Simulation summary

r2SCAN+U predicts that Li4Cr5Ti3O16 (No. 10) has an enthalpy of formation of -2.7 eV/atom.
DD-r2SCANH with spin-orbit coupling predicts that SrHg2Se2S (No. 36) has a calculated VBM–CBM gap of 1.8 eV.
the bands' velocities (r2SCAN, with PBEsol's spin-orbit correction) predicts that hexagonal tantalum disilicide has a plasma frequency (r2SCAN, with any SOC correction) of 3.63 eV.
r2SCAN meta-GGA predicts that zinc-blende beryllia has a density of 3.02 g cm⁻³, an energy relative to competing phases of 7 meV/atom and an atomisation energy per atom of 6.27 eV/atom. As measured, BeO (P63mc) has a density of 3.01 g/cm³ (theoretical density) and a cohesive energy of 6.09 eV per atom.
r2SCAN meta-GGA predicts that C1b MnAuSn has a density of 9.64 g cm⁻³, an energy relative to competing phases of -28 meV/atom, an atomisation energy per atom of 3.56 eV/atom and a total DOS at the Fermi energy of 0.28 per eV per atom.
HSE06 hybrid DFT predicts that chalcopyrite MgSnAs2 has a highest principal lattice thermal conductivity at 300 K from the Peierls–Boltzmann equation with the HSE06 hybrid functional of 14.53 W m⁻¹ K⁻¹.
r2SCAN meta-GGA predicts that the (021) surface plane of LiBiO3 (lithium bismuthate) (No. 56) (remark: may be polar) has a γ_surf of 1.0 J/m².
r2SCAN meta-GGA gives Pd4Ag3 (No. 166) an rms Fermi velocity of 5.60 10⁵ m/s, a plasma frequency ωp along a of 6.35 eV, an ωp,b of 6.35 eV and an intraband plasma frequency for c-axis polarisation of 4.97 eV.
r2SCAN meta-GGA predicts that Fe9Co2 (No. 12) has a G of 86 GPa and a Young's modulus of elasticity of 224 GPa.
r2SCAN+rVV10 predicts that the (21-30) surface plane of Tm3NiRhIn4 (No. 174) (without spin polarization) has a γ_surf of 1.6 J/m².
r2SCAN meta-GGA gives zinc-blende beryllium sulphide an a-axis lattice thermal conductivity at 300 K (r2SCAN, phonon BTE) of 149.82 W m⁻¹ K⁻¹, a b-axis lattice thermal conductivity at 300 K from the Boltzmann transport equation with r2SCAN of 149.82 W m⁻¹ K⁻¹, a lattice thermal conductivity along [001] at 300 K obtained by solving the BTE with r2SCAN force constants of 149.82 W m⁻¹ K⁻¹, a Λ50 at 300 K (phonon BTE, r2SCAN) of 153.2 nm, a directionally averaged lattice thermal conductivity κl at 300 K for a monoisotopic composition (Peierls–Boltzmann equation, r2SCAN) of 162.43 W m⁻¹ K⁻¹ and a relative weight of four-phonon processes in the scattering of heat-conducting phonons at 300 K (r2SCAN Boltzmann transport) of 5.0 %.
r2SCAN meta-GGA predicts that Sn3Te4 (No. 166) has an enthalpy of formation of -0.2 eV/atom.
HSE06 hybrid DFT gives Sb2O2Se (I4/mmm) a calculated VBM–CBM gap of 0.6 eV.
HSE06 hybrid DFT predicts that LaSbS3 (No. 14) has a calculated VBM–CBM gap of 2.3 eV.
ensemble Monte Carlo (on r2SCAN's valleys corrected by HSE06) predicts that Cu2AlBS4 (I-4) has an electron drift velocity reduction from E_peak to 2E_peak of 23 %, a peak electron drift velocity of 1.32 10⁷ cm/s, an electric field to reach 90% of the maximum electron drift velocity of 56 kV/cm, an electron drift mobility in the field direction from Monte Carlo simulation of 430 cm²/Vs, a field Ep at the maximum of the electron velocity-field characteristic of 84 kV/cm and an average carrier energy for electrons under a 100 kV/cm applied field of 0.195 eV.
r2SCAN meta-GGA gives the (13-3) surface plane of Al5As3S3 (No. 8) a γ_surf of 0.8 J/m².
DEVSIM, from AMSET on HSE06's bands gives Bi3ScS6 (R-3) (remark: with a gap too narrow to bar tunnelling) an n-channel ION of 76 μA/μm.
r2SCAN meta-GGA gives HfNbInC (No. 164) a volume per atom of 17 Å³/atom.
HSEsol predicts that Hg3BeSe4 (No. 121) has an enthalpy of formation of -0.5 eV/atom.
r2SCAN meta-GGA gives Sr2YOsO6 (No. 14) a net magnetic moment μ of 0.0 Bohr magnetons per atom.
r2SCAN, from the Fermi surface gives BaNi2Cu3 (Cmcm) a mean plasma energy ħω_p of 2.76 eV.
r2SCAN+U gives CuMn2O5 (No. 15) a density of 5.44 g cm⁻³ and an energy relative to competing phases of 82 meV/atom.
HSE06 hybrid DFT gives palmierite-type Ba3Nb2O8 (No. 166) a calculated VBM–CBM gap of 6.1 eV.
r2SCAN meta-GGA predicts that the (332) surface plane of Hf2Ga (No. 140) has a work function φ of 4.2 eV.